Simulation summary

Crystal  Case  Functional  Result
gaseous GeCl3(NHMe)  name: trichloro(methylamino)germane  ωB97X-D3(BJ)  shortest Ge-Cl distance (center to ligand) 2.119 Å; longest Ge-Cl distance (center to ligand) 2.134 Å; Ge-N distance 1.795 Å; smallest Cl-Ge-Cl angle 106 degrees; largest Cl-Ge-Cl angle 110 degrees; smallest Cl-Ge-N angle 109 degrees
gaseous GeCl3(acac)  name: (acetylacetonato)trichlorogermane  ωB97X-D3(BJ)  shortest Ge-Cl distance (center to ligand) 2.134 Å; longest Ge-Cl distance (center to ligand) 2.179 Å; shortest Ge-O distance (center to ligand) 1.847 Å; longest Ge-O distance (center to ligand) 2.008 Å; smallest Cl-Ge-Cl angle 97 degrees; largest Cl-Ge-Cl angle 122 degrees
gaseous GeCl3(Me-amd)  name: trichloro(N,N'-dimethylacetamidinato)germane  ωB97X-D3(BJ)  shortest Ge-Cl distance (center to ligand) 2.149 Å; longest Ge-Cl distance (center to ligand) 2.190 Å; shortest Ge-N distance (center to ligand) 1.898 Å; longest Ge-N distance (center to ligand) 2.084 Å; smallest Cl-Ge-Cl angle 98 degrees; largest Cl-Ge-Cl angle 114 degrees
gaseous GeCl3(NMe2)  -  PBE0-D3(BJ)  shortest Ge-Cl distance (centre to ligand) 2.123 Å; longest Ge-Cl distance (centre to ligand) 2.145 Å; Ge-N distance (centre to ligand) 1.799 Å; intrinsic atomic orbital charge on the central Ge 1.11 e; Bader charge on the central Ge 2.03 e
gaseous GeCl2(OEt)  name: dichloro(ethoxo)germanium  ωB97X-D3(BJ)  shortest Ge-Cl distance (center to ligand) 2.144 Å; longest Ge-Cl distance (center to ligand) 2.164 Å; Ge-O distance 1.763 Å; Cl-Ge-Cl angle 109 degrees; smallest Cl-Ge-O angle 105 degrees; largest Cl-Ge-O angle 108 degrees
gaseous GeCl4(NMe3)  -  PBE0-D3(BJ)  shortest Ge-Cl distance (centre to ligand) 2.159 Å; longest Ge-Cl distance (centre to ligand) 2.191 Å; Ge-N distance (centre to ligand) 2.370 Å; intrinsic atomic orbital charge on the central Ge 0.99 e; Bader charge on the central Ge 1.98 e
gaseous GeCl3(OPh)⁺  doublet, cation of: trichloro(phenoxy)germane  ωB97X-D3(BJ)  shortest Ge-Cl distance (center to ligand) 2.072 Å; longest Ge-Cl distance (center to ligand) 2.088 Å; Ge-O distance 1.850 Å; smallest Cl-Ge-Cl angle 113 degrees; largest Cl-Ge-Cl angle 115 degrees; smallest Cl-Ge-O angle 102 degrees
gaseous GeCl2(NEt2)⁻  singlet, anion of: dichloro(diethylamido)germanium  ωB97X-D3(BJ)  shortest Ge-Cl distance (center to ligand) 2.314 Å; longest Ge-Cl distance (center to ligand) 2.356 Å; Ge-N distance 1.881 Å; Cl-Ge-Cl angle 95 degrees; smallest Cl-Ge-N angle 96 degrees; largest Cl-Ge-N angle 98 degrees